LaRh5Si2 (space group Immm) by DFT-r2SCAN → mean Bader atomic volume of lanthanum 20.0 Å3, mean Bader atomic volume of rhodium 17.7 Å3, mean Bader atomic volume of silicon 10.1 Å3
Na3Pb2PaSe6 (space group C2/m, no. 12) by r²SCAN+rVV10 → mean Bader atomic volume of sodium 9.8 Å3, mean Bader atomic volume of lead 25.3 Å3, mean Bader atomic volume of protactinium 20.1 Å3, mean Bader atomic volume of selenium 37.0 Å3